Computed values

## pristine RuAl (110) facet, Ni atom (bonded to 4 C, and to 2 Al and 2 Ru of the surface) of intact adsorbed NiCp2, at a coverage of 1.00/nm²
r2SCAN ΔSCF on r2SCAN+rVV10 geometries results
remark: its lab check passed, but had no case like this; partly dissociated, with a bond stretched by over 18%; its calibration, in a metal, may not carry over; less sure for a transition metal in a compound
Ni 2p3/2 BE (vs. E_F, one-point calibration to experiment): 852.49 eV

## α-cristobalite SiO2 (101) with a trimethylsiloxy grafting density of 2.4 nm⁻² and a surface OH density of 2.4 nm⁻², Ni atom (in C10H10Ni; bonded to 8 C) of reacted NiCp2 (turned into C11H13Ni (with CH3 from the slab, on Si)), at a coverage of 0.61/nm²
HSE06 ΔSCF on r2SCAN+rVV10 geometries results
remark: its lab check passed, but had no case like this; one of several forms of this termination; its calibration, in a metal, may not carry over; other products may be lower; less sure for a transition metal in a compound
binding energy E_b of the nickel 2p3/2 level with respect to the vacuum level of the surface without adsorbates (calibrated to one measured line): 858.96 eV

## bare (111)-oriented nickel surface, surface Ni atom (bonded to 9 Ni, and to Mo of the adsorbate; 0.1 Å below the adsorbate-free surface's top heavy atom) beside reacted MoO2Cl2 (split into ClMoO2 (on Ni) and Cl (on Ni)), at a coverage of 1.20/nm²
r2SCAN ΔSCF on r2SCAN+rVV10 geometries results
remark: its lab check passed, but had no case like this; its calibration, in a metal, may not carry over; other products may be lower; about the mean of a spin-split line
Ni 2p3/2 BE (vs. E_F, one-point calibration to experiment): 852.80 eV